Calculated properties

| crystal | symmetry | theory | remark | result |
|---|---|---|---|---|
| LaLuNi6Cu4 | P6/mmm | MACE-MPA-0 (machine-learned potential) | - | bulk modulus 119 GPa |
| trigonal BeCd2Te3 (beryllium cadmium telluride) | P3m1 | DFT (PBEsol) | - | volume 30 Å³/atom |
| trigonal NbSn3S8 (niobium tin sulfide) | P-3m1 | DFT (LDA) | doubtful: it relaxed to a cell whose proportions differ from the given one's by over 8%; without LO-TO splitting | top optical phonon 339 cm-1 |
| orthorhombic Br4ICl3 | Imm2 | rVV10 | - | bulk modulus 15 GPa |
| monoclinic HfNbSe4 (hafnium niobium selenide) | P2/m | r2SCAN+D3(BJ) | - | energy of formation -1.2 eV/atom |
| rhombohedral TiSiC2 | R3m | DFT (PBEsol) | doubtful | static permittivity 21 |
| tetragonal PtNi2Ge3 (platinum nickel germanide) | P4/mmm | BEEF-vdW | - | calculated band gap 0.0 eV |
| tetragonal La-Ta-Ru compound LaTa2Ru3 | P4/mmm | DFT (PBEsol) | - | energy of formation -0.3 eV/atom |